First-principles data

NdCu4P2 [R-3m]; DFT-r2SCAN; density: 7.35 g/cc; energy relative to competing phases: 32 meV atom⁻¹; DOS at EF: 0.18 per eV per atom
InO [I4/mmm]; rev-vdW-DF2; density: 7.42 g/cc; energy relative to competing phases: 92 meV atom⁻¹; DOS at EF: 0.03 per eV per atom
CuReN₂ [No. 187]; DFT-r2SCAN; density: 10.80 g/cc; energy relative to competing phases: -126 meV atom⁻¹; E_coh: 5.42 eV atom⁻¹
CrTi₂N₃ [No. 71]; DFT-r2SCAN; density: 5.65 g/cc; energy relative to competing phases: 35 meV atom⁻¹; E_coh: 6.08 eV atom⁻¹; DOS at EF: 0.34 per eV per atom
Na₃Ba₄SiO [No. 140]; r²SCAN+rVV10; density: 3.10 g/cc; energy relative to competing phases: 90 meV atom⁻¹; E_coh: 2.94 eV atom⁻¹; DOS at EF: 0.20 per eV per atom
InTaO₄ [No. 83]; DFT-r2SCAN; density: 6.27 g/cc; energy relative to competing phases: 157 meV atom⁻¹; E_coh: 6.06 eV atom⁻¹
SrY₃Si₄ [No. 59]; r²SCAN+rVV10; density: 4.24 g/cc; E_coh: 5.09 eV atom⁻¹; DOS at EF: 0.448 per eV per atom
(NH₄)₂InCl₅·H₂O [No. 62]; r²SCAN+rVV10; density: 2.39 g/cc; energy relative to competing phases: -17 meV atom⁻¹; E_coh: 3.31 eV atom⁻¹
Ti₂SnB₃ [No. 164]; DFT-r2SCAN; density: 5.86 g/cc; E_coh: 6.03 eV atom⁻¹; DOS at EF: 0.195 per eV per atom
K₂BiNbO₆ [No. 195]; DFT-r2SCAN; density: 4.92 g/cc; energy relative to competing phases: 47 meV atom⁻¹; E_coh: 4.73 eV atom⁻¹
NaCaSbO₄ [No. 62]; DFT-r2SCAN; density: 4.68 g/cc; energy relative to competing phases: -3 meV atom⁻¹; E_coh: 4.69 eV atom⁻¹
Ho₂ScRu₂Si₃ [No. 38]; DFT-r2SCAN; density: 7.25 g/cc; energy relative to competing phases: 334 meV atom⁻¹; DOS at EF: 0.66 per eV per atom
Ag₃AsSe₄ [No. 31]; r²SCAN+rVV10; density: 6.02 g/cc; energy relative to competing phases: 39 meV atom⁻¹; E_coh: 3.00 eV atom⁻¹
rock salt ZrO; DFT-r2SCAN; density: 7.44 g/cc; E_coh: 6.69 eV atom⁻¹; DOS at EF: 0.445 per eV per atom
Pt2Sb3Te [Pc]; r²SCAN+rVV10; density: 10.56 g/cc; energy relative to competing phases: 28 meV atom⁻¹; E_coh: 4.33 eV atom⁻¹; DOS at EF: 0.38 per eV per atom
TlIn₃As₂P₂ [No. 35]; DFT-r2SCAN; density: 5.72 g/cc; energy relative to competing phases: 49 meV atom⁻¹; E_coh: 2.98 eV atom⁻¹
Co₂Mn₃O₈ [No. 212]; r²SCAN+U; density: 4.97 g/cc; energy relative to competing phases: 23 meV atom⁻¹ [expt.: Co2Mn3O8 (orthorhombic, Pmn21): density = 5.13 g/cm³]
Hf₃CoIrCuInSb₂ [No. 6]; DFT-r2SCAN; density: 12.11 g/cc; energy relative to competing phases: 271 meV atom⁻¹; E_coh: 5.10 eV atom⁻¹; DOS at EF: 0.42 per eV per atom
W4Ga [Fmmm]; DFT-r2SCAN; density: 16.76 g/cc; E_coh: 6.91 eV atom⁻¹; DOS at EF: 0.367 per eV per atom
BiSb(PO₄)₂ [No. 6]; r²SCAN+rVV10; density: 5.43 g/cc; E_coh: 5.03 eV atom⁻¹
LaTi₃NbN₅ [No. 59]; DFT-r2SCAN; density: 6.53 g/cc; energy relative to competing phases: 75 meV atom⁻¹; E_coh: 6.51 eV atom⁻¹; DOS at EF: 0.31 per eV per atom
CsVF₆ [No. 148]; DFT-r2SCAN; density: 3.65 g/cc; energy relative to competing phases: -150 meV atom⁻¹; E_coh: 4.42 eV atom⁻¹
CaBe₂Al₂N₄ [No. 83]; DFT-r2SCAN; density: 3.22 g/cc; energy relative to competing phases: 63 meV atom⁻¹; E_coh: 5.37 eV atom⁻¹
NaInSi₂O₆ clinopyroxene, spin-paired calculation; DFT-r2SCAN; density: 4.13 g/cc; E_coh: 5.62 eV atom⁻¹ [expt.: NaInSi2O6 (pyroxene, C2/c): density = 4.13 g/cm³ (calculated from X-ray cell)]